At the PET-MAD-S 1.6 (machine-learned potential) level, Ag6PtGa (P4/mmm) shows a ΔE_mix vs. Pm-3m PtAg3 and Pm-3m GaAg3 of -4.888 meV per atom.